We ran DFT (r2SCAN) on InAl4Ga2P7 [Cm, monoclinic] and found that its formation energy is -0.62 eV per atom.
We ran DFT-PBEsol on ordered Ga0.8Al0.2Sb0.2As0.8 [R3m, rhombohedral] and found that its formation energy is -0.27 eV per atom.
We ran DFT (r2SCAN) on AlNaSbH [P6_3mc, hexagonal] and found that its formation energy is -0.38 eV per atom.
When CuYCaSe3 [Cmcm, orthorhombic] is calculated with PET-OMat-S (machine-learned potential), the formation energy is -1.51 eV per atom.
We ran PET-OMat-S+D3(BJ) (machine-learned potential) on Bi4Se4IBr3 [Cm] and found that its formation energy is -0.65 eV per atom.
We ran DFT (r2SCAN) on SrKSCl [R3m, rhombohedral] and found that its formation energy is -2.24 eV per atom.
When FeLu3Sb [Pm-3m, cubic] is calculated with DFT (r2SCAN), the formation energy is -0.09 eV per atom.
When Cu5CaSi [P4/mmm, tetragonal] is calculated with DFT-PBEsol, the formation energy is 0.13 eV per atom.
We ran DFT (LDA) on Rb3Cs3Cl2Br4 [C2, monoclinic] (remark: doubtful: it includes the strain energy of another functional's geometry) and found that its formation energy is -2.01 eV per atom.
When Ti3Si4C7 [R3m, rhombohedral] is calculated with r2SCAN+D3(BJ), the formation energy is -0.28 eV per atom.
We ran hybrid DFT (HSE06) on Cu2NiAl [Pmm2, orthorhombic] (remark: doubtful: it includes the strain energy of another functional's geometry) and found that its formation energy is -0.25 eV per atom.
When YGa2AlN4 [I-4] is calculated with PET-MAD-S 1.6+D3(BJ) (machine-learned potential), the formation energy is -1.11 eV per atom.
When GeGaAsTe [P3m1, trigonal] is calculated with PET-OMAD-S+D3(BJ) (machine-learned potential) (remark: doubtful: it relaxed to a cell whose proportions differ from the given one's by over 8%), the formation energy is -0.10 eV per atom.
We ran DFT-PBEsol on CsRbTe [P4/nmm, tetragonal] and found that its formation energy is -0.95 eV per atom.
When La2Sr3O6 [I4/mmm, tetragonal] is calculated with DFT (r2SCAN), the formation energy is -2.99 eV per atom.
When Bi2Sn2STe4 [R3m, rhombohedral] is calculated with rVV10, the formation energy is -0.28 eV per atom.
We ran DFT (r2SCAN) on BeO [P63/m] and found that its formation energy is -2.91 eV per atom. In experiments on BeO (wurtzite, P63mc), the formation enthalpy is -609.6 kJ/mol (298 K).
When AuNb2C [R-3m, rhombohedral] is calculated with r2SCAN+D3(BJ)-ATM+SOC, the formation energy is -0.51 eV per atom.
When GaInLu [P-6m2, hexagonal] is calculated with hybrid DFT (HSE06), the formation energy is -0.47 eV per atom.
When HgK2Te2 [I4/mmm, tetragonal] is calculated with DFT (r2SCAN), the formation energy is -0.86 eV per atom.
When Ag2Zn3Sr [P6/mmm, hexagonal] is calculated with OFR2, the formation energy is -0.21 eV per atom.
We ran RPA@PBEsol on Ta2WIr [Fm-3m] (remark: doubtful: it includes the strain energy of another functional's geometry) and found that its formation energy is -0.32 eV per atom.
We ran hybrid DFT (HSE06) on Rh2GeSb [Pmc21] (remark: doubtful: it includes the strain energy of another functional's geometry) and found that its formation energy is -0.76 eV per atom.
When Cu8Ru [I4/mmm, tetragonal] is calculated with DFT-PBEsol, the formation energy is 0.14 eV per atom.